Calculated properties

[r2SCAN+rVV10 with PBEsol's Born charges and ε∞] rutile TiO2, (111) film at +2% biaxial strain, space group C2, the ideal rutile cell's axes a ≤ b, single domain at 0 K and fixed strain (remark: this method missed its lab check; functionals give different space groups; undoped rutile TiO2 comes out much too soft): out-of-plane differential permittivity averaged over fields from −1 to +1 MV/cm = 237, out-of-plane ΔP at 1 MV/cm = 20.92 μC/cm2, dielectric energy storage density under a field of 1 MV/cm perpendicular to the film = 10.39 J/cm³